Calculated properties

compound & system & theory & remark & result \\
\hline
gaseous CuCp(PF3) & name: (cyclopentadienyl)(trifluorophosphine)copper & PBE0-D3(BJ)//ωB97X-D3(BJ) & not checked against measurements & vertical ionisation energy (VIE) 8.08 eV; IP_ad 7.79 eV; adiabatic electron affinity (AEA) 0.33 eV; vertical electron detachment energy of the anion 3.00 eV \\
gaseous SeH(OMe) & name: hydrido(methoxo)selenium & CCSD(T)//ωB97X-D3(BJ) & not checked against measurements & vertical ionisation energy (VIE) 9.26 eV; IP_ad 8.74 eV; adiabatic electron affinity (AEA) 0.48 eV; vertical electron detachment energy of the anion 2.02 eV \\
gaseous BH2(OMe) & name: methoxyborane & ωB97M-V//ωB97X-D3(BJ) & not checked against measurements & vertical ionisation energy (VIE) 11.33 eV; IP_ad 10.29 eV \\
gaseous SiH2(NH2)2 & name: diaminosilane & ωB97M-V//ωB97X-D3(BJ) & not checked against measurements & vertical ionisation energy (VIE) 9.65 eV; IP_ad 9.04 eV \\
gaseous SiH3(NSi2H6) & name: trisilylamine (TSA) & CCSD(T)//ωB97X-D3(BJ) & not checked against measurements & vertical ionisation energy (VIE) 9.86 eV; IP_ad 9.24 eV \\
gaseous AlMe(NHtBu) & name: (tert-butylamido)(methyl)aluminium & PBE0-D3(BJ)//ωB97X-D3(BJ) & not checked against measurements & vertical ionisation energy (VIE) 7.06 eV; IP_ad 5.87 eV; electron affinity (vertical) 0.54 eV; adiabatic electron affinity (AEA) 0.87 eV; vertical electron detachment energy of the anion 1.14 eV \\
gaseous CFCl2I & name: dichlorofluoroiodomethane & ωB97M-V//ωB97X-D3(BJ) & - & vertical ionisation energy (VIE) 9.97 eV; IP_ad 9.88 eV \\
gaseous W(C2H4)(CO)4 & name: tetracarbonyl(ethylene)tungsten & r2SCAN-D4//ωB97X-D3(BJ) & not checked against measurements & vertical ionisation energy (VIE) 8.02 eV; IP_ad 7.97 eV; electron affinity (vertical) 1.17 eV; adiabatic electron affinity (AEA) 1.86 eV; vertical electron detachment energy of the anion 2.34 eV \\
gaseous MoCp2F & name: bis(cyclopentadienyl)fluoromolybdenum & PBE0-D3(BJ)//ωB97X-D3(BJ) & not checked against measurements & vertical ionisation energy (VIE) 6.19 eV; IP_ad 6.08 eV; electron affinity (vertical) 0.34 eV; adiabatic electron affinity (AEA) 0.76 eV; vertical electron detachment energy of the anion 1.03 eV \\
gaseous Rh(Me-amd)2 & name: bis(N,N'-dimethylacetamidinato)rhodium & B2GP-PLYP-D3(BJ)//ωB97X-D3(BJ) & not checked against measurements & vertical ionisation energy (VIE) 6.29 eV; electron affinity (vertical) 0.49 eV; adiabatic electron affinity (AEA) 0.66 eV; vertical electron detachment energy of the anion 0.85 eV \\
gaseous NH3 & name: ammonia & CCSD(T)//ωB97X-D3(BJ) & - & vertical ionisation energy (VIE) 10.89 eV; IP_ad 10.14 eV \\
gaseous Al2Me6 & name: trimethylaluminium dimer & B2GP-PLYP-D3(BJ)//ωB97X-D3(BJ) & - & vertical ionisation energy (VIE) 9.56 eV; IP_ad 8.39 eV \\
gaseous GaH(OH)2 & name: hydridodihydroxogallium & ωB97M-V//ωB97X-D3(BJ) & not checked against measurements & vertical ionisation energy (VIE) 11.40 eV; IP_ad 10.54 eV; adiabatic electron affinity (AEA) 0.23 eV; vertical electron detachment energy of the anion 1.30 eV \\
gaseous As(NH2)3 & name: triaminoarsine & PBE0-D3(BJ)//ωB97X-D3(BJ) & not checked against measurements & vertical ionisation energy (VIE) 8.69 eV; IP_ad 7.92 eV \\
gaseous InMe2Ph & name: dimethyl(phenyl)indium & PBE0-D3(BJ)//ωB97X-D3(BJ) & not checked against measurements & vertical ionisation energy (VIE) 8.59 eV; IP_ad 7.89 eV; adiabatic electron affinity (AEA) 0.47 eV; vertical electron detachment energy of the anion 1.21 eV \\
gaseous AlMeI & name: iodo(methyl)aluminium & ωB97M-V//ωB97X-D3(BJ) & not checked against measurements & vertical ionisation energy (VIE) 7.46 eV; electron affinity (vertical) 1.32 eV; adiabatic electron affinity (AEA) 1.87 eV; vertical electron detachment energy of the anion 2.20 eV \\